Calculations on D019 YMg<sub>3</sub> (P6<sub>3</sub>/mmc, #194) with DFT-PBE yield a magnetization M of 0.0 μB/atom. With DFT-r2SCAN, we obtain for Nd6Mn4P4O7 (P-4m2) (remark: 4f levels left out) a theoretical bandgap energy of 0.8 eV. With DFT-PBE, we obtain for hexagonal NaBaAs (P6<sub>3</sub>/mmc, #194) a magnetization M of 0.0 μB/atom. Calculations on Mg2(PO4)F (I41/amd) with r2SCAN+U yield a theoretical direct gap E<sub>g</sub>^dir of 6.43 eV. With r2SCAN+rVV10, we obtain for orthorhombic K<sub>5</sub>AuO<sub>2</sub>I<sub>2</sub> (Pbam, #55) a magnetization M of 0.0 μB/atom. Calculations on trigonal BaYbMg<sub>4</sub>P<sub>4</sub> (P-3m1, #164) with DFT-r2SCAN yield a crystallographic density D<sub>x</sub> of 3.85 g/cc, a decomposition energy (negative if stable) of 6 meV per atom, an E<sub>coh</sub> per atom of 3.58 eV per atom and an electronic density of states at the Fermi level N(E<sub>F</sub>) of 0.33 per eV per atom. Calculations on tetragonal CaB<sub>3</sub>C (P4/mbm, #127) with DFT-r2SCAN yield a shear modulus μ of 148 GPa and a Young's modulus of elasticity of 351 GPa. Calculations on Li5EuPbSn (P4/mmm) with DFT-r2SCAN yield a shear modulus μ of 25.3 GPa and a Young's modulus of elasticity of 60 GPa. With DFT-PBE, we obtain for hexagonal Ti<sub>2</sub>TaB<sub>6</sub> (P6/mmm, #191) a bulk modulus B of 269 GPa. Calculations on PdPtBr8 (I-4) with r2SCAN+rVV10 yield a mean atomic volume of 28 Å³ per atom. With DFT-PBE, we obtain for hexagonal MoNiP<sub>2</sub> (P6<sub>3</sub>/mmc, #194) a crystallographic density D<sub>x</sub> of 6.63 g/cc, a decomposition energy (negative if stable) of -21 meV per atom, an E<sub>coh</sub> per atom of 5.11 eV per atom and an electronic density of states at the Fermi level N(E<sub>F</sub>) of 0.29 per eV per atom. With a learned potential, on a structure that the potential relaxed and DFT didn't, we obtain for orthorhombic Gd<sub>3</sub>TiO<sub>6</sub> (Cmc2<sub>1</sub>, #36) a V<sub>MLIP</sub> (MLIP-relaxed geometry, not DFT-relaxed) of 13.79 Å³ per atom, a MLIP formation energy (MLIP-relaxed structure, no DFT relaxation) of -3.582 eV per atom and a machine-learned force field energy above the hull of competing phases (MLFF-optimised geometry, not optimised by DFT) of 81 meV per atom.